HfO$_2$ (Pca2$_1$), complex formed by interstitial O and Hf-site Si, charge +1, spin 1/2, about C1 symmetry, nucleus: O with 4 Hf at 2.10 to 2.27 Å, 3.47 Å from the atom with the most spin; r2SCAN on HSE06 geometries (remark: the electron may be partly the host's own; in a test radical the isotropic part was over 25% off the all-electron value); isotropic ¹⁷O hyperfine coupling a -10.7 MHz; axial ¹⁷O hyperfine coupling b (A∥ = a + 2b) -6.63 MHz